First-principles data

When cubic MnSn$_4$ (space group Im$\bar{3}$m, cubic) is calculated with PBEsol+SOC, the density of states within about 0.2 eV of the Fermi level is 0.540 states/eV per atom, the largest spin moment on one atom is 3.051 μB and the largest orbital moment on one atom, in size is 0.046 μB.
We ran r2SCAN meta-GGA on cubic CaAl$_3$ (space group Fm$\bar{3}$m, cubic) and found that its formation energy is 0.04 eV per atom.